Calculated properties

Calculations on In-site W complexed with interstitial O (W_In–O_i) in bixbyite In2O3 (ground-state structure at each charge state q) with DD-r²SCAN (remark: not checked against measurements) yield a transition level above valence band (+3/+1) of 1.45 eV, a pressure coefficient of the transition level's height above the valence band (+3/+1) of -17 meV/GPa and a pressure coefficient of the transition level's depth below the conduction band (+3/+1) of 53 meV/GPa. With DD-RSH-CAM, we obtain for Sr on Sn's site in rutile SnO2 (space group P42/mnm) (remark: the host's gap may be too wide) a transition level above valence band (+2/+1) of 1.10 eV, a transition level below conduction band (+2/+1) of 3.05 eV, a transition level above valence band (+1/0) of 1.44 eV, a transition level below conduction band (+1/0) of 2.70 eV, a transition level above valence band (0/-1) of 2.01 eV and a transition level below conduction band (0/-1) of 2.13 eV. With HSE06, we obtain for Ir on Ga's site in GaAl7N8 (space group Cm) (an ordered alloy) (remark: spin-orbit coupling matters here, and is left out; less sure for a partly filled d or f shell; the host's gap may be too narrow) a transition level above valence band (+2/+1) of 1.53 eV, a transition level below conduction band (+2/+1) of 3.69 eV, a transition level above valence band (+1/0) of 2.22 eV, a transition level below conduction band (+1/0) of 3.01 eV, a transition level above valence band (0/-1) of 3.10 eV and a transition level below conduction band (0/-1) of 2.12 eV. Calculations on a single interstitial Ru atom in a-AlN (averaged over the lowest-energy site in each cell) with r²SCAN (remark: not checked against measurements; a learned potential made the glass; charge or spin leaves the guest in some cells) yield a transition level above valence band (+3/+2) of 0.06 eV.